| compound | space group | system | method | remark | result |
|---|---|---|---|---|---|
| amorphous gallium zinc oxide with an atomic Ga:Zn ratio of 2:1 | - | Ga atom (neighbours O at 1.90, 1.91, 1.94, 1.94 and 1.94 Å; nearest metal Ga at 2.88 Å; 2.41 Å from the defect) at interstitial H (charge +1; as a hydroxyl; nearest metals Zn at 2.3 Å, Ga at 2.4 Å, Ga at 2.9 Å, Zn at 3.0 Å and Ga at 3.1 Å) | LAK on r2SCAN geometries | such values missed their lab check; a learned potential made the glass; includes a lasting rearrangement of the glass | quadrupole coupling C_Q of ⁷¹Ga -12.7 MHz; field-gradient asymmetry η 0.75 |
| AlAs | - | O(As) defect, net spin 0 μB at charge +1 and 1 μB at charge 0 | DD-r2SCAN | such values missed their lab check | relaxation energy (charge +1, from the geometry of charge 0) 0.56 eV; Huang Rhys factor (charge +1, from the geometry of charge 0) 24; effective phonon energy (charge +1, along the +1/0 configuration coordinate) 23 meV; relaxation energy (charge 0, from the geometry of charge +1) 0.42 eV; Huang Rhys factor (charge 0, from the geometry of charge +1) 16; effective phonon energy (charge 0, along the +1/0 configuration coordinate) 25 meV |
| F on O's site in amorphous In-Ga-Zn oxide (In:Ga:Zn = 1:4:1) | - | at an O site originally bonded to Ga at 1.82 Å, Ga at 1.83 Å, Zn at 2.02 Å | HISS | a learned potential made the glass; not checked against measurements; one site in one model; one of its charges may have a lower form; the ion has left its site, so it's more like an interstitial near a neutral vacancy; it settled at another place or with other bonds; includes a lasting rearrangement of the glass | transition level below conduction band (+1/-1) -0.23 eV |
| amorphous InGaZnO4 (a-InGaZnO4) | - | In atom (neighbours O at 2.05, 2.12, 2.23 and 2.29 Å; nearest metal Zn at 3.17 Å; 3.93 Å from the defect) at an O vacancy holding one H (charge 0; as H on metal; the missing O was bonded to 3 In; nearest metals In at 2.0 Å, In at 2.2 Å, In at 2.3 Å, Zn at 3.1 Å and In at 3.1 Å) | HSE06 on r2SCAN geometries | a learned potential made the glass; the structure isn't a minimum in HSE06; it may ionize in a larger cell; this form is never the stable one in HSE06 | net s spin on the atom (in its PAW sphere) 0.028 electrons; net p spin on the atom (in its PAW sphere) 0.020 electrons; net d spin on the atom (in its PAW sphere) 0.007 electrons |
| IrSi | Pnma | Ag solute, rich limits set by the pure elements or spontaneous vacancies, ignoring other compounds | optB86b-vdW on r2SCAN geometries | the same calculation in r2SCAN missed its lab check; this route is in doubt | equilibrium activation energy of diffusion by Ir vacancies, from its most stable site (Ir-rich) 4.54 eV; equilibrium activation energy of diffusion by Ir vacancies, from its most stable site (Si-rich) 3.25 eV |
| beta-Ga2O3 | C2/m | (Fe(Ga) + S(O)) complex, charge 0, spin 5/2, on the O site with 3 Ga at a mean 1.91 Å and the Ga site with 6 O at a mean 2.00 Å, about C1 symmetry, nucleus: O with 3 Ga at 1.88 to 2.10 Å and 1 Fe at 2.10 Å, 2.1 Å from the atom with the most spin | PBEsol on HSE06 geometries | - | isotropic ¹⁷O hyperfine coupling a -10.7 MHz; axial ¹⁷O hyperfine coupling b (A∥ = a + 2b) -3.25 MHz; quadrupole coupling eQVzz/h of ¹⁷O -2.70 MHz; net spin on the atom (in its Voronoi cell) 0.100 electrons |
| hydrogenated amorphous silicon carbide (a-SiC:H, 42 at.% H, Si40C44H60 cell) | - | reaction Si-C + CH3OH → Si-OCH3 + H-C of one molecule with one Si-C bond, mean over 3 typical bonds | PBE0-D3(BJ) on r2SCAN+rVV10 geometries | barely checked against measurements; the glass is a bond-switching model; probably about 0.2 eV too low, to judge by coupled cluster on molecules; at some sites a higher saddle may lie on the way | transition-state energy (relative to the free gas and the empty glass) 3.01 eV; activation barrier (from the molecule's lowest state beside the bond) 2.87 eV |
| corundum (Al2O3) | - | As(Al) defect, net spin 1 μB at charge -1 and 0 μB at charge -2 | r2SCAN + one-dimensional multiphonon theory with HSE06 coupling | such values missed their lab check badly, and real capture can be far faster | direct multiphonon capture cross-section at 300 K (electron capture at charge -1) 3.3e-18 cm² |
| amorphous gallium zinc oxide with an atomic Ga:Zn ratio of 5:1 | - | O atom (bonded to 3 Ga at 1.78 to 2.09 Å), defect-free, quenched sample 3 | LAK on r2SCAN geometries | such values missed their lab check; a learned potential made the glass | quadrupole coupling C_Q of ¹⁷O 5.54 MHz |
| HfZrO4 | Pc | Al on Hf's site next to Sc on Hf's site, polar orthorhombic phase, Hf and Zr in alternate (001) planes, charge -1, spin 1/2, about C1 symmetry, nucleus: Hf with 7 O at 2.05 to 2.25 Å, 3.65 Å from the atom with the most spin | r2SCAN on HSE06 geometries | this charge is never the stable one | net spin on the atom (in its Voronoi cell) -0.001 electrons |
| zincblende Ge0.5Si0.5 | F-43m | Au(Si) defect, ordered model, charge +1 | HSE06 (partly with r2SCAN force constants) + T-matrix | not checked against measurements; rough, as its electronic state depends on the k-points; the real, disordered material conducts heat much less well; rough, as an atom is too loosely held to be harmonic; the force constants are rough | lowest resonant phonon-scattering frequency (sharp or broad, from the scattering phase shifts) 0.79 THz |
| a single Ni adatom on Rh(111) under 1.5% of biaxial tension | - | - | transition-state theory on RPBE with PBEsol's prefactor | not checked against measurements; only a scale, as the barrier is under 3 kT | rate per path of hopping in the easiest direction (400 °C) 2e+11 s⁻¹ |
| O dangling bond with three Hf back bonds close to the interface of amorphous HfO2 on monolayer MoS2 | - | 1.4 Å into the amorphous HfO2 from interface 2, total charge 0, reaction: O-H + H′2 → O-H′ + HH′ | RPBE | one path at one site in one model; more than one step, with one saddle converged; not checked against measurements | forward barrier 0.96 eV; reverse barrier 0.96 eV |
| gaseous NF | - | name: nitrogen monofluoride | binary-encounter-Bethe (BEB) theory on Hartree-Fock orbitals with an ωB97M-V threshold | this method missed its lab check | peak total electron-impact ionization cross section 2.59 Å² |
| dissociation of adsorbed H2 into 2 H adatoms on Ir(111) with PF3 preadsorbed at 2.9 nm⁻² | - | 1.03 nm² cell | harmonic transition-state theory on RPBE//rev-vdW-DF2 | a stray imaginary mode, so a lower structure may lie near; the saddle is mainly another motion than the bond's breaking | log10 of the forward rate constant in s⁻¹ (200 °C) 9.1; log10 of the forward rate constant in s⁻¹ (300 °C) 9.6; log10 of the forward rate constant in s⁻¹ (400 °C) 10.0; log10 of the backward rate constant in s⁻¹ (300 °C, per site at unit coverages) 6.6; log10 of the reaction probability per collision from the gas (300 °C, if the layer doesn't block it) -2.4 |
| reaction Ru(C6H6)(chd)* → Ru(chd)* + C6H6* on Ru(10-15) precovered with 5.9 CO per nm² | - | 1.69 nm² cell, chd: 1,3-cyclohexadiene | optB88-vdW//rev-vdW-DF2 | the same calculation in rev-vdW-DF2 missed its lab check on clean surfaces' barriers; the barrier may be too high, as the path starts above the reactants' lowest state; any barrier to entering the layer is left out | energy of the transition state relative to the gas-phase reactant -3.28 eV |
| diffusion of the pair of substitutional P and a vacancy on Al sites in bulk Al3Sc | - | - | DFT (r2SCAN) | this method missed its lab check | migration barrier 1.29 eV |
| Co substituting for Si at the (211) twin boundary in C11b MoSi2 | - | one solute atom per 0.85 nm² | DFT (r2SCAN) | not checked against measurements | Rice-Wang change in the work of separation per solute atom (negative if embrittling) (solute left where the cleavage finds it) 1.85 eV; change in the work of separation per area (solute left where the cleavage finds it) 0.35 J/m²; free-surface segregation energy from a substitutional site in bulk MoSi2 (negative if bound) (solute left where the cleavage finds it) -0.15 eV |
| GeH2(SiH3)–SiH3 + H2O (aqueous Ge–Si cleavage, SiGe cluster model) | - | 1 further explicit water, in pure water, direct path with no adduct | ωB97M-V/SMD//B3LYP-D4 | this method missed its lab check; ωB97M-V's barriers for Ge and SiGe are far above those from measured etch rates | Gibbs energy barrier at 25 °C (largest rise from the reactants or any minimum reached first) 207.6 kJ/mol; log10 of the Eyring rate per bond in s⁻¹ (25 °C, in pure water) -23.6 |
| amorphous indium gallium oxide with an atomic In:Ga ratio of 1:1 | - | H that isn't a hydroxyl's at an O vacancy holding one H (charge 0; with one electron trapped on metals) | DFT (r2SCAN) | not checked against measurements; a learned potential made the glass; such forms are almost never the stable ones; some sites may ionize in a larger cell; some sites have a separate and much higher structure than the next lower charge's | isotropic ¹H hyperfine coupling (mean over 12 sites) 41 MHz; isotropic ¹H hyperfine coupling (lowest of 12 sites) 8.0 MHz; isotropic ¹H hyperfine coupling (highest of 12 sites) 138 MHz; scatter (1σ) of the isotropic ¹H hyperfine coupling (over 12 sites) 45 MHz; isotropic ¹H hyperfine coupling (mean over the 3 sites where it's bonded to 2 In) 50 MHz; isotropic ¹H hyperfine coupling (mean over the 5 sites where it's bonded to 1 In and 1 Ga) 18 MHz |
| Zn2SnO4 (P4122) with 12.5% of the Zn sites occupied by W (3.1×10²¹ cm⁻³) | - | periodic array of neutral dopants, site beside 6 O, at the undoped r2SCAN lattice, site symmetry 2, no spin-orbit coupling | TASK on r2SCAN geometries | the same calculation in HSE06 missed its lab check | optical effective mass along c (undoped host with as many electrons in rigid bands) 0.599 m_e; optical effective mass perpendicular to c (undoped host with as many electrons in rigid bands) 0.630 m_e |
| Ni | Fm-3m | surface step with line direction [010] on the (100) plane, unreconstructed, one layer high, from the vicinal (501) surface with terraces 8.7 Å wide | DFT-PBEsol | the same calculation in r2SCAN+rVV10 missed its lab check | step formation energy per period 402 meV; step formation energy per length 116.2 meV/Å |
| adsorbed layer of OH on Al-terminated NiAl(100) | - | 1.0 nm² cell | RPBE//rev-vdW-DF2 | not checked against measurements; the surface itself rearranges; at best metastable in rev-vdW-DF2 | mean formation energy per adsorbate (18.1 per nm², against H2O(g) and H2(g)) -0.71 eV |
| β-Si3N4(10-10) with 4.5 NH2 and 4.5 NH per nm² | - | etch step (*N)3Si(NH2) + HCl(g) → (*N)2SiCl(NH2) + *NH (HCl breaking the Si-N back bond), 1.32 nm² cell | r2SCAN+rVV10 | the saddle covers only a later part of the step | change in the cell's outward dipole (at the transition state, from the surface before the step) -0.31 e Å |
| antimonselite (Sb2Se3) | - | N(Se) defect, on the 4c site with 3 Sb neighbours at a mean 2.87 Å | r2SCAN+rVV10 | - | unpaired electrons (charge +4) 1; unpaired electrons (charge +1) 0.0; unpaired electrons (charge -1) 0.0; local moment on the N atom (charge +4, in its PAW sphere) 0.38 μB |
| RuSi | Pm-3m | in tension along [221], other stresses relaxed | DFT (r2SCAN) | past the first instability in r2SCAN | transverse strain (along [1-10], at 7.5% tensile strain) -2.7 %; transverse strain (along [1-10], at 10% tensile strain) -3.3 %; transverse strain (along [1-10], at 12.5% tensile strain) -3.9 %; transverse strain (along [1-10], at 15% tensile strain) -4.3 %; transverse strain (along [1-10], at 17.5% tensile strain) -4.9 %; transverse strain (along [1-10], at 20% tensile strain) -5.4 % |
| clean Cu(111) | - | surface Cu atom (bonded to 9 Cu, and to Cl and Mo of the adsorbate; 0.2 Å above the adsorbate-free surface's top heavy atom; one of 2 alike) beside the adsorbed product of the step MoCl4* → MoCl3* + Cl* (earlier: MoCl5 dissociates at its bond to Cl), coverage 1.14 per nm² | PBEsol ΔSCF on r2SCAN+rVV10 geometries | its lab check passed, but had no case like this; the product may have lower forms | core-level Cu 2p3/2 binding energy (from the Fermi level, calibrated to one measured line) 932.58 eV; core-level Cu 2p3/2 binding-energy shift (relative to the substrate's own line) -0.23 eV |
| α-cristobalite SiO2(101) surface with 4.9 single silanol groups per nm² | - | C atom (in a molecule with no bond to the surface; bonded to H and 2 C; one of 5 alike) of intact adsorbed aniline, coverage 0.61 per nm² | PBEsol ΔSCF on r2SCAN+rVV10 geometries | not checked against measurements | core-level C 1s binding-energy shift (relative to C bonded to H and 2 C in gaseous aniline, a mean over 5 such atoms) 0.25 eV |
| amorphous In-Ga-Zn oxide (In:Ga:Zn = 5:1:6) | - | O atom (bonded to 1 In and 3 Zn; 3.14 Å from the defect) (the lower in coupling of 2 such) at an O vacancy (charge 0; the missing O was bonded to 1 In, 1 Ga and 2 Zn; nearest metals Ga at 1.4 Å, Zn at 1.6 Å, Zn at 1.7 Å, In at 2.7 Å and Zn at 3.3 Å) | HSE06 on r2SCAN geometries | such values missed their lab check; a learned potential made the glass | quadrupole coupling C_Q of ¹⁷O -2.90 MHz |
| Ge4SeS3 | P-1 | Cr on Ge's site, an ordered alloy, on the 2i site with 2 S + 1 Se neighbours at a mean 2.48 Å | hybrid DFT (HSE06) | - | distance from the Cr atom to its nearest neighbour, S (charge +1) 2.37 Å; displacement of the Cr atom from the lattice site (charge +1) 0.72 Å; distance from the Cr atom to its nearest neighbour, S (charge 0) 2.42 Å; displacement of the Cr atom from the lattice site (charge 0) 0.69 Å; distance from the Cr atom to its nearest neighbour, S (charge -1) 2.50 Å; displacement of the Cr atom from the lattice site (charge -1) 0.76 Å |
| amorphous In2O3 (a-In2O3) | - | In atom (bonded to 5 O at 2.05 to 2.39 Å), defect-free, quenched sample 6 | r2SCAN with semicore states | such values missed their lab check, which had only other elements; a learned potential made the glass | quadrupole coupling C_Q of ¹¹⁵In -325 MHz |
| gaseous AlCl2(NC4H8) | - | name: dichloro(pyrrolidino)aluminium | binary-encounter-Bethe (BEB) theory on G0W0 levels//ωB97X-D3(BJ) | not checked against measurements | total electron-impact ionization cross section at 70 eV 22.4 Å²; total electron-impact ionization cross section at 100 eV 21.6 Å²; total electron-impact ionization cross section at 200 eV 16.8 Å²; total electron-impact ionization cross section at 500 eV 9.71 Å²; total electron-impact ionization cross section at 1000 eV 5.84 Å² |